Simulation summary

Crystal; Symmetry; System; Functional; Remark; Result; observed
Al3PAsSb; Imm2, no. 44; -; PBEsol; -; "hole effective mass (harmonic mean over directions) 0.242 m0; arithmetic mean of the Voigt and Reuss shear moduli 36.59 GPa; Hill-averaged Young's modulus 93.30 GPa; isotropic Poisson ratio (VRH) 0.275; empirical-model Hv 5.525 GPa"; -
Ge5SSeTe3; I4mm; -; PBE; -; hole effective mass (harmonic mean over directions) 0.069 m0; -
Pb4SnTe5; I4/mmm, no. 139; -; PBEsol; -; "hole effective mass (harmonic mean over directions) 0.102 m0; arithmetic mean of the Voigt and Reuss shear moduli 27.92 GPa; Hill-averaged Young's modulus 69.45 GPa; C11 81.01 GPa; C12 50.53 GPa"; -
ordered Sn0.5GeSi1.5N4; Pm, no. 6; +3.6% equibiaxial strain in (001), other strain components zero; PBE; doubtful; hole effective mass (harmonic mean over directions) 1.224 m0; -
ZnSiO3; Ibam, no. 72; -; PBE; -; hole effective mass (harmonic mean over directions) 1.619 m0; -
In4Cl3Br; P4/mmm; -; optB88-vdW; doubtful; hole effective mass (harmonic mean over directions) 0.276 m0; -
Ga3Al3As5Sb; Cm, no. 8; -1% isotropic strain within the (001) plane; PBE+D3(BJ); -; "hole effective mass (harmonic mean over directions) 0.155 m0; E_strain 2.323 meV atom⁻¹; ⟨σ∥⟩ (tension positive) -1.573 GPa"; -
8H-ZnS; P63mc, no. 186; -0.5% isotropic strain within the (10-10) plane; PBE; -; "hole effective mass (harmonic mean over directions) 0.400 m0; E_strain 0.579 meV atom⁻¹; ⟨σ∥⟩ (tension positive) -0.659 GPa"; unstrained ZnS (phase not stated): hole mass = 0.58 m_e
GeSi2N4; P21/m, no. 11; -1% isotropic strain within the (001) plane; GFN1-xTB (tight binding); -; "hole effective mass (harmonic mean over directions) 2.132 m0; E_strain 2.239 meV atom⁻¹; ⟨σ∥⟩ (tension positive) -3.077 GPa"; -
ordered Rb0.5Li0.5TaO3; Pmm2, no. 25; -; SCAN; doubtful; hole effective mass (harmonic mean over directions) 1.721 m0; -
natisite-type Li2TiGeO5; -; pressure: 10 GPa; PBEsol; -; hole effective mass (harmonic mean over directions) 1.408 m0; -
CoGa2O4; Fd-3m; +1% uniaxial strain along [110]; PBE; doubtful; hole effective mass (harmonic mean over directions) 3.308 m0; -
CuHV2O6; R3, no. 146; -; PBEsol; -; hole effective mass (harmonic mean over directions) 1.311 m0; -
SrAgPO4; Cmcm, no. 63; -; PBEsol; -; hole effective mass (harmonic mean over directions) 1.462 m0; -
cubic perovskite PbSnO3; -; -; BLYP; doubtful; hole effective mass (harmonic mean over directions) 1.562 m0; -
YGaO3; P63/mmc; -; PBE; -; "hole effective mass (harmonic mean over directions) 1.185 m0; arithmetic mean of the Voigt and Reuss shear moduli 70.44 GPa; Hill-averaged Young's modulus 184.2 GPa; C11 231.4 GPa; C12 105.9 GPa"; -
ordered PbZr0.5Ti0.5O3; P4/mmm, no. 123; -; PBE; doubtful; hole effective mass (harmonic mean over directions) 0.458 m0; -
ordered Ga0.5Al0.5P; P3m1, no. 156; -0.8% axial strain in the [0001] direction; PBE; -; hole effective mass (harmonic mean over directions) 0.338 m0; -
Hf2TiSnO8; Immm, no. 71; under uniaxial strain of +1.5% in the [010] direction, other dimensions fixed; PBEsol; -; "hole effective mass (harmonic mean over directions) 1.900 m0; E_strain 3.109 meV atom⁻¹; applied uniaxial stress (σ > 0 for tension) 5.958 GPa"; -
ordered Mg0.4Zn0.6O; Imm2, no. 44; -1.5% isotropic strain within the (010) plane; r²SCAN; -; "hole effective mass (harmonic mean over directions) 1.275 m0; E_strain 3.954 meV atom⁻¹; ⟨σ∥⟩ (tension positive) -3.449 GPa"; -
Ga3Al3P5As; Pmm2; -; LAK; -; hole effective mass (harmonic mean over directions) 0.329 m0; -
SrAl2HfO6; R32; -; RPBE; doubtful; hole effective mass (harmonic mean over directions) 2.027 m0; -
TiO2(B); -; +1.5% axial strain in the [010] direction; vdW-DF-cx; doubtful; hole effective mass (harmonic mean over directions) 3.785 m0; unstrained TiO2 (anatase, I41/amd): hole mass = 0.8 m_e (298 K)
HfPtS4; P2/m; -; PBE+D3(BJ); -; hole effective mass (harmonic mean over directions) 0.578 m0; -